Simulation summary

Within HSE06 hybrid DFT, monoclinic intermetallic NiZn$_{13}$ [C2/m] (remark: doubtful: it includes the strain energy of another functional's geometry) is found to have a formation enthalpy of -0.06 eV atom⁻¹.
Within HSE06 hybrid DFT, Mn3Co5Ni2 [P4/mmm] (remark: not the ground state; doubtful: it includes the strain energy of another functional's geometry) is found to have a formation enthalpy of 0.13 eV atom⁻¹.
Within SevenNet-l3i5 (machine-learned potential), trigonal intermetallic LiNi$_{2}$Cu$_{9}$ [P-3m1] is found to have a formation enthalpy of -0.03 eV atom⁻¹.
tetragonal copper chromium selenide (Cu$_{2}$CrSe$_{4}$) [P-42m] was studied in HSE06 hybrid DFT (remark: doubtful: it includes the strain energy of another functional's geometry), where its formation enthalpy equals -0.15 eV atom⁻¹.
Within r2SCAN meta-GGA, La3Pt2In3 [P-62m] is found to have a formation enthalpy of -0.96 eV atom⁻¹.
orthorhombic MnNi$_{3}$Se$_{2}$Te$_{2}$ [Cmm2] was studied in HSE06 hybrid DFT (remark: doubtful: it includes the strain energy of another functional's geometry), where its formation enthalpy equals -0.02 eV atom⁻¹.
A 2D sheet of 2H-MoSSe [P6$_{3}$mc] (1-layer) was studied in SCAN (remark: doubtful: it includes the strain energy of another functional's geometry), where its formation enthalpy equals -0.80 eV atom⁻¹.
Within DFT-LDA, monoclinic Ge$_{4}$SSe$_{3}$ [Pm] (remark: doubtful: it includes the strain energy of another functional's geometry) is found to have a formation enthalpy of -0.23 eV atom⁻¹.